Calculated properties

potassium cyanide (Pmmn), (001) facet, 5.3 Å thick film; HSE06; computed smallest direct gap: 6.736 eV
PtTiNb2S8 (P3m1), neutral Nb vacancy (site 1 of 2), 36-atom cell, from the pure elements; rVV10; formation energy: 4.7 eV
HfVO4 (C2/m), (100) surface, 12.1 Å film; r²SCAN; electron affinity: 4.2 eV
Y4Ge7 (P2_1), substitutional Sb impurity at the Ge site (site 2 of 7), 1 out of 28; r²SCAN (remark: doubtful: the cells may differ in a second way, such as a distortion that only some of them made, so their differences needn't come from the stated change); mean distance from the doped site to its 3 nearest neighbours: 2.878 Å; change in volume per atom: 1.253 %
ordered K0.5Rb0.5Cl2F (P4/mmm); rSCAN; computed band gap: 2.9 eV
DyCoIn5 (P4/mmm); PBEsol; lattice constant a: 4.504 Å; lattice constant c: 7.391 Å
TaNb3Pd8 (Immm); PBEsol (remark: doubtful: it relaxed to a cell whose proportions differ from the given one's by over 8%); volume: 16 Å³ per atom
Ba2Pt (R-3m), (11-20) facet, 9.0 Å thick film; TM; work function: 2.4 eV
Y4Ru3In (P4/mmm), substitutional Ge impurity at the In site, 1 out of 4; SevenNet-0 (machine-learned potential); substitution energy: -0.6 eV
PtMn (P4/mmm), Pd substituting for Mn, 1 in 16; r²SCAN (remark: not the ground state); density of states within about 0.4 eV of the Fermi level: 0.318 states/eV per atom; spin polarisation near the Fermi level: -10.78 %; net spin moment of the cell: 68.88 μB; largest spin moment on one atom: 4.209 μB
Zr7C3N4 (Cm), substitutional As impurity at the N site (site 2 of 4), 1 out of 12; r²SCAN; density of states within about 0.4 eV of the Fermi level: 0.247 states/eV per atom
Li2AgScBi2 (Cm); PBEsol; density: 7.655 g/cm³; mean distance to the nearest neighbour: 2.837 Å; mean distance from Li to its 7 nearest neighbours: 2.859 Å; mean distance from Ag to its 7 nearest neighbours: 2.823 Å